Calculated properties

Calculations on gaseous CH2FCH=CH2 (name: 3-fluoropropene) with B2GP-PLYP-D3(BJ)//ωB97X-D3(BJ) (remark: not checked against measurements; the ion is at best metastable) yield an AEA to a weakly bound anionic complex of fragments of -0.18 eV and a vertical photodetachment energy of the anion (loosely associated fragments) of 3.27 eV.
With ωB97M-V//ωB97X-D3(BJ), we obtain for gaseous IF5 (name: iodine pentafluoride) (remark: not checked against measurements; unsure, as CCSD(T) disagrees) an adiabatic electron affinity EA_ad of 2.52 eV.
Calculations on gaseous AcOtBu (name: tert-butyl acetate) with B2GP-PLYP-D3(BJ)//ωB97X-D3(BJ) (remark: not checked against measurements; the ion is at best metastable) yield an AEA to a weakly bound anionic complex of fragments of -0.15 eV and a vertical photodetachment energy of the anion (loosely associated fragments) of 3.01 eV.
With ωB97M-V//ωB97X-D3(BJ), we obtain for gaseous CHF2CFCH2F (remark: not checked against measurements) an AEA to a weakly bound anionic complex of fragments of 2.66 eV.